| Crystal | Space group | System | Method | Remark | Result |
|---|---|---|---|---|---|
| amorphous SiO2 with an amorphous HfO2 overlayer | - | O atom (bonded to 4 Hf at 2.17 to 2.27 Å; 2.0 Å into the amorphous HfO2 from the interface) in a stack | PBEsol ΔSCF on HSE06 geometries | atoms' shifts narrowly missed their lab check; one small model of the interface | E_B − ⟨E_B⟩ for O 1s (average taken inside the amorphous HfO2) 0.61 eV; O 1s binding-energy shift in the initial-state approximation, referenced to the mean line inside the amorphous HfO2 layer 0.59 eV; final-state part of the O 1s CLS (vs. a-HfO2 interior mean) 0.02 eV |
| amorphous InGaZnO_x (In/Ga/Zn molar ratio 1/2/1) | - | O atom (of a hydroxyl; neighbours Ga at 1.93 Å (which has 5 O), In at 2.33 Å (4 O); H at 0.975 Å; 0.98 Å from the defect) at interstitial H (charge -1; as a hydroxyl; nearest metals Ga at 2.5 Å, Ga at 2.6 Å, Zn at 2.6 Å, In at 2.8 Å and Ga at 2.8 Å) | LAK ΔSCF on r²SCAN geometries | a learned potential made the glass; it may ionize in a larger cell; metals trap two of the electrons, and in HSE06 such forms are almost never as stable as charge +1; without the cell's charged background, about 0.2 eV higher per unit of positive charge | E_B(O 1s) − ⟨E_B(O 1s, defect-free film)⟩ 0.05 eV |
| amorphous La2O3 on amorphous SiO2 | - | O atom (bonded to 3 La at 2.28 to 2.31 Å; 5.7 Å into the amorphous La2O3 from the interface) in a stack | r²SCAN ΔSCF on HSE06 geometries | atoms' shifts narrowly missed their lab check; one small model of the interface | E_B − ⟨E_B⟩ for O 1s (average taken inside the amorphous La2O3) -0.34 eV |
| amorphous InGaZnO_x (In/Ga/Zn molar ratio 2/1/1) | - | O atom (neighbours Zn at 1.92 Å (which has 4 O), In at 2.12 Å (5 O), In at 2.14 Å (6 O), In at 2.56 Å (6 O)), quenched structure 2, no defects | HSE06 ΔSCF on r²SCAN geometries | not checked against measurements; a learned potential made the glass | E_B(O 1s) − ⟨E_B(O 1s, defect-free film)⟩ -0.20 eV |
| clean Cu(111) | - | O atom (bonded to C, and to 2 Cu of the surface) of intact adsorbed HCHO, at a coverage of 1.14/nm² | RPBE ΔSCF on r²SCAN+rVV10 geometries | not checked against measurements | O 1s core-level shift (CLS) from O bound to C in gas-phase HCHO after conversion to the vacuum scale by adding the adsorbate-free surface's work function -4.43 eV |
| amorphous InGaZnO_x (In/Ga/Zn molar ratio 2/3/1) | - | O atom (neighbours Ga at 1.90 Å (which has 4 O), Ga at 1.93 Å (5 O), Ga at 1.94 Å (5 O), Ga at 2.31 Å (4 O); 2.61 Å from the defect) at interstitial H (charge -1; as H on metal; nearest metals Ga at 1.6 Å, Zn at 1.7 Å, Ga at 2.5 Å, Ga at 3.0 Å and In at 3.0 Å) | HSE06 ΔSCF on r²SCAN geometries | not checked against measurements; a learned potential made the glass; usually not the lowest form at this charge; includes a lasting rearrangement of the glass; without the cell's charged background, about 0.2 eV higher per unit of positive charge | E_B(O 1s) − ⟨E_B(O 1s, defect-free film)⟩ 0.18 eV |
| amorphous InGaZnO_x (In/Ga/Zn molar ratio 4/2/3) | - | O atom (neighbours Ga at 1.92 Å (which has 3 O), Ga at 1.92 Å (4 O), Zn at 1.99 Å (4 O), In at 2.36 Å (6 O); 2.85 Å from the defect) at an O vacancy holding one H (charge -1; as H on metal; the missing O was bonded to 1 In, 1 Ga and 2 Zn; nearest metals Ga at 1.7 Å, Zn at 2.1 Å, In at 2.5 Å, Zn at 2.9 Å and Zn at 3.5 Å) | HSE06 ΔSCF on r²SCAN geometries | not checked against measurements; a learned potential made the glass; it may ionize in a larger cell; metals trap two of the electrons, and in HSE06 such forms are almost never as stable as charge +1; without the cell's charged background, about 0.2 eV higher per unit of positive charge | E_B(O 1s) − ⟨E_B(O 1s, defect-free film)⟩ 0.59 eV |
| amorphous InGaZnO4 generated with a cooling rate of 270 K/ps | - | O atom (of a hydroxyl; neighbours In at 2.14 Å (which has 6 O), In at 2.45 Å (6 O); H at 0.970 Å; 0.97 Å from the defect) at interstitial H (charge -1; as a hydroxyl; nearest metals Zn at 2.5 Å, In at 2.7 Å, Ga at 2.9 Å, In at 3.0 Å and In at 3.0 Å) | LAK ΔSCF on r²SCAN geometries | a learned potential made the glass; it may ionize in a larger cell; metals trap two of the electrons, and in HSE06 such forms are almost never as stable as charge +1; without the cell's charged background, about 0.2 eV higher per unit of positive charge | E_B(O 1s) − ⟨E_B(O 1s, defect-free film)⟩ 0.64 eV |
| beta-Si3N4 | P63/m | interstitial O next to interstitial O, charge -2, on the N site with 3 Si at 1.73 to 1.74 Å, atom: O with 2 Si at 1.61 to 1.76 Å, part of the defect | r²SCAN ΔSCF | such values missed their lab check | O 1s BE shift referenced to the oxygen-on-nitrogen defect with charge +1 -4.34 eV; initial-state component of the O 1s XPS chemical shift, referenced to oxygen substituting for nitrogen in the +1 charge state -4.46 eV; final-state contribution to the O 1s core-level shift relative to O on the N site in charge state +1 0.12 eV |
| beta-gallium(III) oxide | No. 12 | oxygen-oxygen pair (O_i–O_i), charge +2, on the O site with 3 Ga at 1.84 to 1.94 Å, atom: O with 2 O at 1.42 to 1.44 Å, part of the defect | r²SCAN ΔSCF | such values missed their lab check; less sure, as charge may have moved towards the hole | O 1s core-level shift with respect to the site-averaged pristine bulk value 5.49 eV; final-state contribution to the O 1s core-level shift relative to the average over O sites in the perfect crystal -0.31 eV |
| amorphous Al2O3 with 7.2 OH per nm² | - | O atom (bonded to C, and to Al of the surface) of intact adsorbed benzaldehyde, coverage 0.90 per nm² | HSE06 ΔSCF on r²SCAN+rVV10 geometries | not checked against measurements; one small patch, and a learned potential made the glass; the surface is metastable, as it has a lower form; less sure, as electrons probably drifted into a level that the hole pulls down | core-level O 1s binding-energy shift (relative to O bonded to C in gaseous benzaldehyde) 0.61 eV |
| a-Ga-Zn-O (cation ratio Ga:Zn = 1:1) | - | O atom (of a hydroxyl; neighbours Zn at 2.05 Å (which has 4 O), Zn at 2.05 Å (4 O), Ga at 2.19 Å (5 O); H at 0.977 Å; 0.98 Å from the defect) at interstitial H (charge +1; as a hydroxyl; nearest metals Zn at 2.4 Å, Zn at 2.4 Å, Zn at 2.5 Å, Ga at 2.6 Å and Ga at 2.7 Å) | LAK ΔSCF on r²SCAN geometries | a learned potential made the glass; includes a lasting rearrangement of the glass; without the cell's charged background, about 0.2 eV higher per unit of positive charge | E_B(O 1s) − ⟨E_B(O 1s, defect-free film)⟩ 1.18 eV |
| Si(100)-(2×1), with one Cl on each dimer atom | - | O atom (in Cl2MoO2; bonded to Mo) of reacted MoO2Cl2 (turned into Cl3MoO2 (with Cl from the slab, on Si)), coverage 0.85 per nm² | PBEsol ΔSCF on r²SCAN+rVV10 geometries | not checked against measurements; other products may be lower; less sure, as electrons probably drifted into a level that the hole pulls down | O 1s core-level shift with respect to Mo-bound O in gaseous MoO2Cl2 -1.72 eV |
| a-In-Zn-O (cation ratio In:Zn = 1:3) | - | O atom (neighbours Zn at 1.98 Å (which has 4 O), In at 2.12 Å (5 O), In at 2.13 Å (5 O), In at 2.31 Å (6 O)), quenched structure 2, no defects | HSE06 ΔSCF on r²SCAN geometries | not checked against measurements; a learned potential made the glass | E_B(O 1s) − ⟨E_B(O 1s, defect-free film)⟩ -0.31 eV |
| amorphous In-Ga-Zn oxide (In:Ga:Zn = 2:2:1) | - | O atom (neighbours Ga at 1.95 Å (which has 5 O), Zn at 2.09 Å (5 O), In at 2.11 Å (5 O), In at 2.15 Å (6 O)), defect-free, quenched sample 6 | LAK ΔSCF on r²SCAN geometries | not checked against measurements; a learned potential made the glass | E_B(O 1s) − ⟨E_B(O 1s, defect-free film)⟩ -0.13 eV |
| amorphous InGaZnO4 with an amorphous HfO2 overlayer | - | O atom (bonded to 3 Hf at 2.10 to 2.14 Å; 5.7 Å into the amorphous HfO2 from the interface) in a stack | HSE06 ΔSCF | atoms' shifts narrowly missed their lab check; one small model of the interface; the band offset between the layers probably has the wrong sign | E_B − ⟨E_B⟩ for O 1s (average taken inside the amorphous InGaZnO4) -0.77 eV |
| amorphous InGaZnO_x (In/Ga/Zn molar ratio 1/3/2) | - | O atom (neighbours Ga at 1.91 Å (which has 4 O), Ga at 1.95 Å (4 O), Zn at 2.01 Å (4 O), In at 2.29 Å (5 O); 2.62 Å from the defect) at an O vacancy (charge 0; the missing O was bonded to 2 In, 1 Ga and 1 Zn; nearest metals In at 1.4 Å, Ga at 1.6 Å, In at 2.5 Å, Zn at 2.6 Å and Ga at 3.7 Å) | HSE06 ΔSCF on r²SCAN geometries | not checked against measurements; a learned potential made the glass | E_B(O 1s) − ⟨E_B(O 1s, defect-free film)⟩ 0.94 eV |
| amorphous Ga-Zn oxide (Ga:Zn = 1:2) | - | O atom (neighbours Ga at 1.86 Å (which has 4 O), Zn at 1.91 Å (4 O), Zn at 1.93 Å (4 O); 2.41 Å from the defect) at interstitial H (charge -1; as H on metal; nearest metals Zn at 1.6 Å, Zn at 1.6 Å, Zn at 2.6 Å, Zn at 2.8 Å and Zn at 3.5 Å) | r²SCAN ΔSCF | not checked against measurements; a learned potential made the glass; usually not the lowest form at this charge; includes a lasting rearrangement of the glass; without the cell's charged background, about 0.2 eV higher per unit of positive charge | E_B(O 1s) − ⟨E_B(O 1s, defect-free film)⟩ -0.15 eV |
| Al2O3/Al0.25Ga0.75N(0001) | - | O atom (bonded to 3 Al at 1.70 to 2.01 Å; 2.6 Å from the defect's centre; 2.9 Å into the amorphous Al2O3 from the interface at the N face (000-1) of Al0.25Ga0.75N) at an O vacancy (charge 0; 1.1 Å into the amorphous Al2O3 from the interface at the N face (000-1) of Al0.25Ga0.75N) in a stack | PBEsol ΔSCF on HSE06 geometries | atoms' shifts narrowly missed their lab check; one small model of the interface; the glass has partly ordered; atoms move off their sites | ΔE_B(O 1s) referenced to the average line position inside the a-Al2O3 layer without the defect -0.10 eV; initial-state term of the O 1s XPS chemical shift, measured from the mean peak position within the amorphous Al2O3 layer of the model without the defect -0.27 eV; final-state term in ΔE_B(O 1s), taking the interior mean of the defect-free amorphous Al2O3 as zero 0.17 eV |
| bare Al(111) | - | O atom (bonded to H and C, and to Al of the surface) of intact adsorbed acetic acid, coverage 0.91 per nm² | PBEsol ΔSCF on r²SCAN+rVV10 geometries | not checked against measurements | XPS chemical shift of O 1s vs. O bonded to H and C in the free AcOH molecule, corrected by adding the adsorbate-free surface's work function -2.87 eV |
| amorphous InGaZnO_x (In/Ga/Zn molar ratio 1/1/2) | - | O atom (of a hydroxyl; neighbours Ga at 1.93 Å (which has 4 O), Zn at 2.06 Å (4 O), Zn at 2.23 Å (5 O); H at 0.995 Å; 0.99 Å from the defect) at an O vacancy holding two H (charge +2; as one H on metal and a hydroxyl; the missing O was bonded to 1 In, 1 Ga and 2 Zn; nearest metals In at 2.0 Å, Zn at 2.2 Å, Zn at 2.4 Å, Ga at 2.6 Å and Zn at 3.5 Å) | HSE06 ΔSCF on r²SCAN geometries | a learned potential made the glass; includes a lasting rearrangement of the glass; without the cell's charged background, about 0.2 eV higher per unit of positive charge | E_B(O 1s) − ⟨E_B(O 1s, defect-free film)⟩ 1.83 eV |
| amorphous InGaZn4O7 with an amorphous HfO2 overlayer | - | O atom (bonded to 1 Zn at 1.95 Å and 2 Hf at 2.05 to 2.16 Å; 4.1 Å from the defect's centre; at the interface) at an O vacancy with added 2 H (charge +4; 1.2 Å into the amorphous InGaZn4O7 from the interface) in a stack | PBEsol ΔSCF on HSE06 geometries | atoms' shifts narrowly missed their lab check; one small model of the interface; includes a wider rearrangement of the stack; the passivant doesn't stay bonded at the defect | ΔE_B(O 1s) referenced to the average line position inside the a-InGaZn4O7 layer without the defect -0.22 eV; initial-state term of the O 1s XPS chemical shift, measured from the mean peak position within the amorphous InGaZn4O7 layer of the model without the defect -0.36 eV; final-state term in ΔE_B(O 1s), taking the interior mean of the defect-free amorphous InGaZn4O7 as zero 0.14 eV |
| amorphous InGaZnO_x (In/Ga/Zn molar ratio 4/1/1) | - | O atom (neighbours Ga at 1.82 Å (which has 4 O), In at 2.11 Å (6 O), In at 2.34 Å (6 O)), quenched structure 3, no defects | LAK ΔSCF on r²SCAN geometries | not checked against measurements; a learned potential made the glass | E_B(O 1s) − ⟨E_B(O 1s, defect-free film)⟩ -0.15 eV |
| amorphous InGaZnO_x (In/Ga/Zn molar ratio 2/1/2) | - | O atom (neighbours Ga at 1.82 Å (which has 5 O), Zn at 1.87 Å (4 O), Zn at 1.95 Å (5 O)), quenched structure 2, no defects | r²SCAN ΔSCF | not checked against measurements; a learned potential made the glass | E_B(O 1s) − ⟨E_B(O 1s, defect-free film)⟩ -0.16 eV |